Relaxed structures from a DFT study of SiH3 adsorbed on Si-terminated PtSi(011) (axes b < a < c) precovered with 15.8 Si per nm²

They can include metastable forms and reference structures, such as a clean host or a free molecule. Learned potentials proposed many of the starting structures, and made any amorphous part.

A slab (H3Pt48Si74), relaxed in rev-vdW-DF2 with the first 48 atoms held:
125
Lattice="13.2958 0 0 -5.9615 11.8844 0 0 0 27.5" pbc="T T F"
Si 6.135 1.099 6
Si 12.101 1.52 6
Si 1.321 4.07 6
Si 7.286 4.491 6
Si -3.494 7.041 6
Si 2.472 7.462 6
Si 4.988 10.012 6
Si -2.342 10.433 6
Pt 3.877 0.831 6.859
Pt 8.06 2.352 6.859
Pt -0.938 3.802 6.859
Pt 3.245 5.323 6.859
Pt 7.544 6.773 6.859
Pt -1.569 8.294 6.859
Pt 2.729 9.744 6.859
Pt 6.912 11.265 6.859
Pt 10.164 0.376 7.21
Pt 1.167 1.826 7.21
Pt 5.35 3.347 7.21
Pt 9.648 4.797 7.21
Pt 0.535 6.318 7.21
Pt 4.834 7.768 7.21
Pt -4.279 9.289 7.21
Pt 0.019 10.739 7.21
Si 7.906 0.108 8.069
Si 10.422 2.658 8.069
Si 3.091 3.079 8.069
Si 5.607 5.629 8.069
Si -1.723 6.051 8.069
Si 0.793 8.601 8.069
Si 6.758 9.022 8.069
Si -4.021 11.572 8.069
Si 4.608 0.151 9.099
Si 7.124 2.701 9.099
Si -0.206 3.122 9.099
Si 2.31 5.672 9.099
Si 8.275 6.093 9.099
Si -2.505 8.643 9.099
Si 3.461 9.065 9.099
Si 5.977 11.615 9.099
Pt 0.567 0.984 9.958
Pt 4.866 2.433 9.958
Pt 9.049 3.955 9.958
Pt 0.051 5.405 9.958
Pt 4.234 6.926 9.958
Pt 8.533 8.376 9.958
Pt -0.58 9.897 9.958
Pt 3.719 11.347 9.958
Pt 6.964 0.461 10.303
Pt 11.162 1.956 10.281
Pt 2.11 3.396 10.277
Pt 6.33 4.917 10.301
Pt -2.681 6.379 10.331
Pt 1.508 7.891 10.336
Pt -3.304 10.875 10.277
Pt 5.822 9.383 10.37
Si 2.902 1.287 11.1
Si -1.919 4.249 11.101
Si 4.064 4.639 11.078
Si 6.559 7.219 11.063
Si 1.77 10.198 11.098
Si 8.911 1.689 11.15
Si -0.745 7.632 11.182
Si 7.742 10.637 11.25
Si -0.331 1.267 12.235
Si 5.605 1.726 12.245
Si 3.293 7.162 12.228
Si 9.266 7.611 12.161
Si -1.518 10.228 12.195
Si 4.446 10.524 12.197
Si 8.122 4.205 12.252
Si 0.715 4.685 12.252
Pt 10.674 0.88 12.956
Pt -3.886 9.858 12.97
Pt 0.485 11.472 13.043
Pt 1.573 2.613 13.089
Pt 3.597 0.441 13.233
Pt 7.244 6.347 13.167
Pt 0.957 6.877 13.197
Pt 5.248 8.454 13.181
Pt 2.508 9.3 13.242
Pt -1.248 3.416 13.273
Pt 3.223 4.958 13.313
Pt 9.994 5.604 13.291
Pt 8.15 1.975 13.444
Pt -1.702 8.081 13.405
Pt 6.011 3.703 13.628
Pt 6.833 10.966 13.665
Si 7.588 8.645 14.111
Si 3.827 2.717 14.169
Si -1.03 5.741 14.166
Si 5.061 6.133 14.241
Si 0.274 9.278 14.205
Si 2.799 11.605 14.168
Si 9.897 3.362 14.339
Si 1.367 0.497 14.409
Si 5.685 0.002 15.341
Si 11.312 0.185 15.349
Si 8.856 6.173 15.442
Si -3.222 9.341 15.416
Si 12.078 2.386 15.629
Si 1.121 2.719 15.632
Si 1.466 6.486 15.65
Si 4.667 8.398 15.641
Si 6.789 5.001 15.72
Si -2.608 11.572 15.711
Si 6.184 2.456 15.811
Si 2.321 8.744 15.783
Si 3.135 4.901 15.916
Si 8.42 1.751 16.126
Si -1.265 8.313 16.06
Si 6.403 9.953 16.112
Si -0.751 6.056 16.462
Si 8.232 8.333 16.451
Si 3.294 11.413 16.483
Si 3.861 2.715 16.567
Si 4.988 6.272 16.699
Si 0.412 9.921 16.655
Si 10.196 3.193 16.767
Si 2.186 1.147 17.212
Si 10.375 5.477 17.189
Si 9.753 6.235 19.327
H 8.278 6.066 19.494
H -3.177 7.676 19.482
H 10.464 5.434 20.368

A slab (H3Pt48Si74), relaxed in rev-vdW-DF2 with the first 48 atoms held:
125
Lattice="13.2958 0 0 -5.9615 11.8844 0 0 0 27.5" pbc="T T F"
Si 6.135 1.099 6
Si 12.101 1.52 6
Si 1.321 4.07 6
Si 7.286 4.491 6
Si -3.494 7.041 6
Si 2.472 7.462 6
Si 4.988 10.012 6
Si -2.342 10.433 6
Pt 3.877 0.831 6.859
Pt 8.06 2.352 6.859
Pt -0.938 3.802 6.859
Pt 3.245 5.323 6.859
Pt 7.544 6.773 6.859
Pt -1.569 8.294 6.859
Pt 2.729 9.744 6.859
Pt 6.912 11.265 6.859
Pt 10.164 0.376 7.21
Pt 1.167 1.826 7.21
Pt 5.35 3.347 7.21
Pt 9.648 4.797 7.21
Pt 0.535 6.318 7.21
Pt 4.834 7.768 7.21
Pt -4.279 9.289 7.21
Pt 0.019 10.739 7.21
Si 7.906 0.108 8.069
Si 10.422 2.658 8.069
Si 3.091 3.079 8.069
Si 5.607 5.629 8.069
Si -1.723 6.051 8.069
Si 0.793 8.601 8.069
Si 6.758 9.022 8.069
Si -4.021 11.572 8.069
Si 4.608 0.151 9.099
Si 7.124 2.701 9.099
Si -0.206 3.122 9.099
Si 2.31 5.672 9.099
Si 8.275 6.093 9.099
Si -2.505 8.643 9.099
Si 3.461 9.065 9.099
Si 5.977 11.615 9.099
Pt 0.567 0.984 9.958
Pt 4.866 2.433 9.958
Pt 9.049 3.955 9.958
Pt 0.051 5.405 9.958
Pt 4.234 6.926 9.958
Pt 8.533 8.376 9.958
Pt -0.58 9.897 9.958
Pt 3.719 11.347 9.958
Pt 6.963 0.461 10.319
Pt 11.153 1.96 10.279
Pt 2.136 3.426 10.325
Pt 6.337 4.93 10.255
Pt 1.512 7.907 10.281
Pt -3.294 10.872 10.259
Pt -2.665 6.386 10.36
Pt 5.815 9.367 10.361
Si 2.895 1.29 11.068
Si -1.9 4.247 11.127
Si 6.587 7.213 11.092
Si 1.754 10.205 11.102
Si 8.891 1.71 11.197
Si 4.075 4.672 11.193
Si -0.755 7.661 11.22
Si 7.746 10.611 11.218
Si 5.566 1.657 12.197
Si 0.748 4.586 12.196
Si 3.276 7.197 12.208
Si 9.29 7.55 12.221
Si -1.488 10.196 12.219
Si 4.395 10.531 12.206
Si -0.333 1.212 12.269
Si 8.158 4.251 12.268
Pt 10.589 0.912 12.934
Pt 5.733 3.916 12.936
Pt 0.909 6.85 12.926
Pt -3.864 9.845 12.936
Pt 0.482 11.506 13.103
Pt 3.598 0.41 13.185
Pt 1.609 2.568 13.173
Pt 5.223 8.45 13.172
Pt 2.456 9.311 13.242
Pt -1.159 3.367 13.29
Pt 10.109 5.557 13.312
Pt 7.27 6.324 13.257
Pt 7.947 2.117 13.497
Pt 3.091 5.066 13.494
Pt -1.625 8.117 13.566
Pt 6.759 10.873 13.583
Si 3.871 2.728 14.046
Si 7.621 8.594 14.072
Si -0.891 5.734 14.172
Si 2.733 11.676 14.173
Si 1.395 0.238 14.271
Si 9.944 3.241 14.309
Si 5.041 6.228 14.277
Si 0.282 9.384 14.366
Si 11.273 0.246 15.342
Si 1.567 6.172 15.368
Si -2.943 9.372 15.441
Si 6.603 3.104 15.518
Si -1.106 2.392 15.638
Si 7.073 5.426 15.608
Si -2.243 11.608 15.636
Si 1.244 2.13 15.693
Si 2.309 8.44 15.65
Si 4.673 8.441 15.673
Si 0.152 11.687 15.658
Si 10.386 5.47 15.829
Si 3.398 4.907 16.131
Si 6.329 10.105 16.087
Si 8.465 1.868 16.185
Si -1.141 8.054 16.193
Si 4.348 2.729 16.312
Si 8.294 8.729 16.328
Si 3.206 11.501 16.474
Si -0.554 5.768 16.632
Si 5.159 6.374 16.749
Si 10.316 3.297 16.798
Si 0.601 9.59 16.814
Si 8.624 6.518 16.995
Si 2.833 1.188 17.312
Si 8.503 5.847 19.244
H 7.947 4.462 19.306
H 9.869 5.865 19.846
H 7.612 6.779 19.997

A slab (H3Pt48Si74), relaxed in rev-vdW-DF2 with the first 48 atoms held:
125
Lattice="13.2958 0 0 -5.9615 11.8844 0 0 0 27.5" pbc="T T F"
Si 6.135 1.099 6
Si 12.101 1.52 6
Si 1.321 4.07 6
Si 7.286 4.491 6
Si -3.494 7.041 6
Si 2.472 7.462 6
Si 4.988 10.012 6
Si -2.342 10.433 6
Pt 3.877 0.831 6.859
Pt 8.06 2.352 6.859
Pt -0.938 3.802 6.859
Pt 3.245 5.323 6.859
Pt 7.544 6.773 6.859
Pt -1.569 8.294 6.859
Pt 2.729 9.744 6.859
Pt 6.912 11.265 6.859
Pt 10.164 0.376 7.21
Pt 1.167 1.826 7.21
Pt 5.35 3.347 7.21
Pt 9.648 4.797 7.21
Pt 0.535 6.318 7.21
Pt 4.834 7.768 7.21
Pt -4.279 9.289 7.21
Pt 0.019 10.739 7.21
Si 7.906 0.108 8.069
Si 10.422 2.658 8.069
Si 3.091 3.079 8.069
Si 5.607 5.629 8.069
Si -1.723 6.051 8.069
Si 0.793 8.601 8.069
Si 6.758 9.022 8.069
Si -4.021 11.572 8.069
Si 4.608 0.151 9.099
Si 7.124 2.701 9.099
Si -0.206 3.122 9.099
Si 2.31 5.672 9.099
Si 8.275 6.093 9.099
Si -2.505 8.643 9.099
Si 3.461 9.065 9.099
Si 5.977 11.615 9.099
Pt 0.567 0.984 9.958
Pt 4.866 2.433 9.958
Pt 9.049 3.955 9.958
Pt 0.051 5.405 9.958
Pt 4.234 6.926 9.958
Pt 8.533 8.376 9.958
Pt -0.58 9.897 9.958
Pt 3.719 11.347 9.958
Pt 6.956 0.445 10.276
Pt 11.15 1.962 10.294
Pt 2.114 3.391 10.285
Pt 6.353 4.926 10.299
Pt -2.693 6.364 10.287
Pt 1.511 7.91 10.328
Pt 5.826 9.364 10.338
Pt -3.311 10.868 10.308
Si 4.081 4.643 11.044
Si 2.902 1.279 11.143
Si 8.887 1.703 11.123
Si -1.912 4.251 11.139
Si -0.755 7.643 11.11
Si 6.589 7.209 11.154
Si 1.777 10.204 11.16
Si 7.732 10.631 11.225
Si -0.403 1.276 12.201
Si 0.746 4.695 12.206
Si 3.267 7.192 12.191
Si 9.274 7.619 12.198
Si -1.556 10.256 12.19
Si 4.422 10.563 12.208
Si 5.595 1.809 12.268
Si 8.043 4.295 12.266
Pt 10.614 0.945 12.998
Pt -3.868 9.876 13.042
Pt 0.425 11.516 13.007
Pt 1.531 2.558 13.075
Pt 10.07 5.528 13.127
Pt 0.997 6.929 13.11
Pt 5.234 8.406 13.065
Pt 3.146 4.942 13.236
Pt 3.587 0.499 13.347
Pt -1.165 3.465 13.341
Pt -1.669 8.036 13.309
Pt 8.029 2.038 13.362
Pt 7.34 6.439 13.392
Pt 2.531 9.364 13.372
Pt 6.727 10.963 13.545
Pt 5.944 3.822 13.712
Si -0.959 5.811 14.196
Si 4.972 6.152 14.186
Si 7.579 8.751 14.222
Si 0.215 9.338 14.185
Si 2.7 11.692 14.214
Si 1.284 0.431 14.328
Si 3.777 2.791 14.257
Si 9.889 3.296 14.252
Si 5.591 0.096 15.279
Si 11.116 0.288 15.43
Si 4.294 8.502 15.423
Si 0.878 3.015 15.458
Si -3.508 9.488 15.549
Si 1.082 6.59 15.627
Si 2.688 4.909 15.75
Si 10.138 5.594 15.681
Si 6.039 2.515 15.833
Si 11.894 2.487 15.759
Si 8.042 6.672 15.834
Si -2.672 11.624 15.769
Si -1.535 8.323 15.885
Si 1.993 8.803 15.949
Si 6.05 10.024 15.898
Si 8.32 1.976 16.028
Si 6.356 5.065 16.016
Si 4.454 6.413 16.594
Si 0.054 10.012 16.623
Si 3.064 11.653 16.56
Si 3.786 2.96 16.701
Si 2.034 1.394 16.802
Si 9.999 3.5 16.797
Si -1.034 6.171 16.765
Si 7.916 8.827 16.835
H 7.05 11.835 18.415
Si 0.905 0.783 18.766
H 0.45 2.034 19.443
H 1.809 0.017 19.673

A slab (H3Pt48Si74), relaxed in rev-vdW-DF2 with the first 48 atoms held:
125
Lattice="13.2958 0 0 -5.9615 11.8844 0 0 0 27.5" pbc="T T F"
Si 6.135 1.099 6
Si 12.101 1.52 6
Si 1.321 4.07 6
Si 7.286 4.491 6
Si -3.494 7.041 6
Si 2.472 7.462 6
Si 4.988 10.012 6
Si -2.342 10.433 6
Pt 3.877 0.831 6.859
Pt 8.06 2.352 6.859
Pt -0.938 3.802 6.859
Pt 3.245 5.323 6.859
Pt 7.544 6.773 6.859
Pt -1.569 8.294 6.859
Pt 2.729 9.744 6.859
Pt 6.912 11.265 6.859
Pt 10.164 0.376 7.21
Pt 1.167 1.826 7.21
Pt 5.35 3.347 7.21
Pt 9.648 4.797 7.21
Pt 0.535 6.318 7.21
Pt 4.834 7.768 7.21
Pt -4.279 9.289 7.21
Pt 0.019 10.739 7.21
Si 7.906 0.108 8.069
Si 10.422 2.658 8.069
Si 3.091 3.079 8.069
Si 5.607 5.629 8.069
Si -1.723 6.051 8.069
Si 0.793 8.601 8.069
Si 6.758 9.022 8.069
Si -4.021 11.572 8.069
Si 4.608 0.151 9.099
Si 7.124 2.701 9.099
Si -0.206 3.122 9.099
Si 2.31 5.672 9.099
Si 8.275 6.093 9.099
Si -2.505 8.643 9.099
Si 3.461 9.065 9.099
Si 5.977 11.615 9.099
Pt 0.567 0.984 9.958
Pt 4.866 2.433 9.958
Pt 9.049 3.955 9.958
Pt 0.051 5.405 9.958
Pt 4.234 6.926 9.958
Pt 8.533 8.376 9.958
Pt -0.58 9.897 9.958
Pt 3.719 11.347 9.958
Pt 6.952 0.44 10.276
Pt 2.11 3.392 10.275
Pt 6.342 4.921 10.309
Pt -2.692 6.362 10.285
Pt 1.514 7.918 10.336
Pt 5.809 9.344 10.279
Pt -3.291 10.869 10.317
Pt 11.143 1.965 10.35
Si 8.88 1.695 11.128
Si 4.066 4.65 11.064
Si 6.6 7.199 11.147
Si -0.753 7.646 11.103
Si 7.741 10.609 11.082
Si 2.901 1.293 11.164
Si -1.907 4.259 11.158
Si 1.774 10.209 11.197
Si -0.408 1.29 12.198
Si 0.747 4.713 12.224
Si 3.238 7.221 12.174
Si 9.289 7.637 12.203
Si -1.546 10.272 12.195
Si 4.382 10.613 12.227
Si 5.563 1.807 12.268
Si 8.041 4.295 12.252
Pt 5.234 8.395 12.959
Pt 0.401 11.523 13.021
Pt 1.539 2.616 13.08
Pt 10.069 5.53 13.114
Pt 1.006 6.948 13.143
Pt -3.815 9.906 13.103
Pt 10.648 0.945 13.172
Pt 3.154 4.995 13.274
Pt -1.665 8.033 13.301
Pt 6.731 10.862 13.272
Pt 3.558 0.543 13.399
Pt 8.015 2.029 13.356
Pt -1.17 3.48 13.382
Pt 7.353 6.438 13.401
Pt 2.549 9.388 13.461
Pt 5.915 3.834 13.633
Si 1.217 0.295 14.193
Si 9.849 3.315 14.235
Si -0.963 5.815 14.201
Si 4.977 6.244 14.163
Si 7.6 8.756 14.166
Si 0.201 9.347 14.201
Si 3.729 2.835 14.276
Si 2.664 11.716 14.307
Si 5.537 0.155 15.288
Si 4.241 8.62 15.323
Si 0.745 2.279 15.407
Si -3.574 9.611 15.64
Si 10.872 0.328 15.676
Si 10.14 5.673 15.656
Si 1.026 6.525 15.671
Si 6.022 10.139 15.662
Si 11.77 2.479 15.769
Si 6.044 2.605 15.781
Si 2.925 5.154 15.801
Si -2.731 11.75 15.837
Si 6.428 5.173 15.894
Si 8.073 6.811 15.857
Si -1.598 8.399 15.863
Si 1.931 8.757 16.012
Si 8.288 2.056 16.059
Si 4.615 6.624 16.602
Si 0.008 10.053 16.629
Si 3.89 3.166 16.677
Si 2.821 11.721 16.697
Si 9.946 3.606 16.805
Si -1.1 6.287 16.824
Si 7.783 8.965 16.851
Si 2.279 1.592 17.074
H 0.078 0.01 18.639
Si 1.133 0.997 19.028
H 0.487 2.213 19.604
H 2.052 0.384 20.03

A slab (H3Pt48Si74), relaxed in rev-vdW-DF2 with the first 48 atoms held:
125
Lattice="13.2958 0 0 -5.9615 11.8844 0 0 0 27.5" pbc="T T F"
Si 6.135 1.099 6
Si 12.101 1.52 6
Si 1.321 4.07 6
Si 7.286 4.491 6
Si -3.494 7.041 6
Si 2.472 7.462 6
Si 4.988 10.012 6
Si -2.342 10.433 6
Pt 3.877 0.831 6.859
Pt 8.06 2.352 6.859
Pt -0.938 3.802 6.859
Pt 3.245 5.323 6.859
Pt 7.544 6.773 6.859
Pt -1.569 8.294 6.859
Pt 2.729 9.744 6.859
Pt 6.912 11.265 6.859
Pt 10.164 0.376 7.21
Pt 1.167 1.826 7.21
Pt 5.35 3.347 7.21
Pt 9.648 4.797 7.21
Pt 0.535 6.318 7.21
Pt 4.834 7.768 7.21
Pt -4.279 9.289 7.21
Pt 0.019 10.739 7.21
Si 7.906 0.108 8.069
Si 10.422 2.658 8.069
Si 3.091 3.079 8.069
Si 5.607 5.629 8.069
Si -1.723 6.051 8.069
Si 0.793 8.601 8.069
Si 6.758 9.022 8.069
Si -4.021 11.572 8.069
Si 4.608 0.151 9.099
Si 7.124 2.701 9.099
Si -0.206 3.122 9.099
Si 2.31 5.672 9.099
Si 8.275 6.093 9.099
Si -2.505 8.643 9.099
Si 3.461 9.065 9.099
Si 5.977 11.615 9.099
Pt 0.567 0.984 9.958
Pt 4.866 2.433 9.958
Pt 9.049 3.955 9.958
Pt 0.051 5.405 9.958
Pt 4.234 6.926 9.958
Pt 8.533 8.376 9.958
Pt -0.58 9.897 9.958
Pt 3.719 11.347 9.958
Pt 6.953 0.448 10.28
Pt 11.155 1.96 10.28
Pt 2.113 3.391 10.288
Pt 6.352 4.927 10.295
Pt -2.689 6.369 10.294
Pt 1.509 7.903 10.316
Pt -3.314 10.866 10.3
Pt 5.827 9.364 10.373
Si 2.906 1.279 11.12
Si 8.891 1.701 11.118
Si -1.911 4.25 11.128
Si 4.081 4.642 11.052
Si -0.755 7.645 11.132
Si 1.768 10.205 11.117
Si 6.581 7.21 11.154
Si 7.73 10.633 11.25
Si -0.382 1.26 12.208
Si 0.756 4.671 12.199
Si 3.294 7.176 12.211
Si 9.269 7.607 12.194
Si -1.557 10.25 12.189
Si 4.433 10.536 12.207
Si 5.604 1.805 12.272
Si 8.057 4.285 12.268
Pt 10.625 0.926 12.954
Pt -3.891 9.865 13.026
Pt 0.425 11.52 13.025
Pt 1.548 2.554 13.092
Pt 10.081 5.526 13.132
Pt 0.988 6.904 13.067
Pt 5.223 8.419 13.17
Pt 3.584 0.484 13.307
Pt -1.16 3.444 13.314
Pt 3.174 4.928 13.259
Pt -1.676 8.047 13.343
Pt 2.493 9.352 13.283
Pt 8.053 2.031 13.364
Pt 7.334 6.423 13.37
Pt 6.733 10.966 13.641
Pt 5.971 3.799 13.749
Si 9.913 3.285 14.249
Si -0.945 5.791 14.18
Si 4.995 6.121 14.231
Si 7.578 8.73 14.233
Si 0.217 9.342 14.184
Si 2.722 11.666 14.17
Si 1.318 0.424 14.337
Si 3.807 2.76 14.259
Si 5.697 0.025 15.344
Si 11.19 0.271 15.376
Si 0.946 2.959 15.496
Si -3.391 9.416 15.493
Si 1.141 6.528 15.57
Si 4.422 8.442 15.559
Si 11.945 2.474 15.724
Si 10.183 5.55 15.691
Si -2.576 11.568 15.717
Si 2.729 4.844 15.784
Si 8.079 6.598 15.795
Si 2.084 8.731 15.817
Si 6.099 2.465 15.853
Si -1.429 8.283 15.948
Si 8.387 1.933 16.015
Si 6.136 10.027 16.036
Si 6.397 4.995 16.059
Si 3.145 11.599 16.506
Si 3.821 2.873 16.702
Si -0.963 6.093 16.744
Si 4.508 6.323 16.658
Si 0.215 9.932 16.661
Si 2.078 1.278 16.797
Si 10.062 3.455 16.803
Si 8.039 8.751 16.778
H 12.748 0.819 18.502
Si 0.916 0.621 18.733
H -4.78 11.072 19.058
H 1.361 1.486 19.866
